Calculated properties

[r²SCAN] orthorhombic Ti₂B₃ [Cmcm, orthorhombic]: bulk modulus B = 240 GPa
[r²SCAN] orthorhombic AlNiNb [Imma, orthorhombic]: bulk modulus B = 188 GPa
[r2SCAN+U] tetragonal Ti₉Li₄O₂₀ [I4₁/a, tetragonal]: bulk modulus B = 81 GPa
[r²SCAN] V3C [Cmcm]: bulk modulus B = 259 GPa